DFT results

Task: estimate the r²SCAN+rVV10 result for La$_{8}$BiSb$_{5}$ [I$\bar{4}$, #82].
Answer: incompressibility 53 GPa

Task: estimate the r²SCAN + spin-orbit coupling result for (NH4)2CrO4 [C2/m].
Answer: spin splitting ΔE$_{VB}$ 0.00 meV, valence-band spin-splitting coefficient α 0.00 eV Å, energy separation of the spin-split conduction bands 0.00 meV and conduction-band spin-splitting constant α 0.00 eV Å

Task: estimate the r²SCAN result for Hf$_{4}$PS$_{5}$ [C2/m, #12].
Answer: elastic constant C$_{11}$ 194 GPa, elastic constant C$_{12}$ 43.1 GPa, elastic constant C$_{13}$ 21.7 GPa, elastic constant C$_{22}$ 186 GPa, elastic constant C$_{23}$ 63.3 GPa and elastic constant C$_{33}$ 130 GPa

Task: estimate the r²SCAN result for PdAg$_{2}$Zn [P4/mmm, #123].
Answer: DOS at the Fermi level 0.21 per eV per atom